Within B1WC, InGa3AsPSb2 (space group I212121) (remark: doubtful: it includes the strain energy of another functional's geometry) is found to have a mixing enthalpy with respect to P-4m2 InGa₃P₂Sb₂ and P-4m2 InGa₃As₂Sb₂ of -0.304 meV per atom.